Computed values

- RhPdZnGa(1 1 0) surface (space group P4mm), d_slab = 8.6 Å: HSE12 work function 4.8 eV
- WMoCrC3(11-20) surface (space group P3m1), d_slab = 7.1 Å: r2SCAN+rVV10 work function 4.5 eV
- Ta2W2VC5 (space group I4/mmm), (110) surface, 4.4 Å film: DFT (PBEsol) work function 3.8 eV
- Nb2MoTe6 (space group C2/m), 2D slab, 1 monolayer: HSE06+D3(BJ) work function 4.9 eV
- WMo2Si6 (space group Fmmm), (001) surface, 6.8 Å film: DFT (r2SCAN) work function 4.2 eV
- Hf5C4N, (100) thin film, roughly 11 Å in thickness, a {310} face of the cubic parent, outermost carbon substituted with boron: DFT (r2SCAN) work function 4.1 eV
- Bi3InSb2Te9, hafnium at the antimony position (site 2 of 2) in a sheet, 1 out of 4: DFT (PBEsol) (remark: doubtful) work function 4.6 eV
- Ca4Ag2ZnGa(11-20) surface (space group R-3m), d_slab = 5.1 Å: hybrid DFT (HSE06) work function 2.9 eV
- Mn3Ga4 (space group R-3m), (10-11) surface, 10.6 Å film: HISS work function 4.2 eV
- Ca3RhCu(0 0 1) surface (space group Pmmn), d_slab = 19.4 Å: DFT (r2SCAN) work function 3.3 eV
- Zr2Ni4GaSb (space group P-3m1), (10-10) surface, 7.1 Å film: DFT (r2SCAN) work function 3.8 eV
- Sc6Ag5Sn(0 0 1) surface (space group Immm), d_slab = 21.7 Å: DFT (PBEsol) work function 3.7 eV
- LaRhPdSbAs (space group P4/nmm), (100) surface, 13.4 Å film: DFT (PBEsol) work function 4.2 eV
- GdPdTl(10-10) surface (space group P-62m), d_slab = 13.3 Å: DFT (r2SCAN) work function 3.4 eV
- InBi (space group P-6m2), (11-20) surface, 8.6 Å film: AM05 work function 3.9 eV
- HfSe2, arsenic at the selenium position in a sheet, 1 out of 32: DFT (r2SCAN) (remark: doubtful) work function 6.0 eV
- Y2Hf2N3(0 0 1) surface (space group C2/m), d_slab = 10.9 Å: hybrid DFT (HSE06) work function 3.7 eV
- PtSi, (101) thin film, roughly 8 Å in thickness, outermost Pt sites occupied by Ni: DFT (PBEsol) work function 4.6 eV
- TiCoAl(0 0 1) surface (space group Cmcm), d_slab = 8.0 Å: optB86b-vdW work function 4.3 eV
- Pt3Pd2, (110) thin film, roughly 8 Å in thickness, a {100} face of the cubic parent, outermost palladium substituted with copper: DFT-LDA work function 5.5 eV
- Hf2Mo2C3(0 0 1) surface (space group C2/m), d_slab = 15.6 Å: hybrid DFT (HSE06) work function 3.9 eV
- PdAu2Sn4(0 1 0) surface (space group C2/m), d_slab = 6.3 Å: DFT (PBEsol) work function 4.4 eV
- HfNAt, oxygen at the nitrogen position in a sheet, 1 out of 8: SOGGA (remark: doubtful) work function 3.2 eV
- Zr3Ga5 (space group Cmcm), (100) surface, 8.8 Å film: DFT (PBEsol) work function 3.9 eV
- Sc5SiSe4, (100) thin film, roughly 9 Å in thickness, a {310} face of the cubic parent, outermost selenium substituted with tellurium: hybrid DFT (HSE06) (remark: doubtful) work function 3.3 eV
- La2RhPtP2 (space group P-6m2), (11-20) surface, 4.1 Å film: DFT (r2SCAN) work function 3.5 eV
- V2IrC(11-20) surface (space group R3m), d_slab = 5.6 Å: hybrid DFT (HSE06) work function 4.2 eV
- Co3Ni(1 1 1) surface (space group Pm-3m), d_slab = 6.0 Å: DFT (r2SCAN) work function 5.0 eV
- Ag8Cu, (100) thin film, roughly 9 Å in thickness, a {731} face of the cubic parent, outermost silver substituted with gold: BEEF-vdW work function 4.7 eV
- Ba3Al2GeSi, (100) thin film, around 11 Å in thickness, indices relative to the ordered structure's axes, outermost Al exchanged for Cd: DFT (r2SCAN) work function 2.9 eV
- Mg2IrZn2(0 0 1) surface (space group C2/c), d_slab = 13.2 Å: DFT (r2SCAN) work function 3.7 eV
- TaRh6Pt5(0 1 0) surface (space group Cmmm), d_slab = 17.4 Å: mBEEF work function 5.3 eV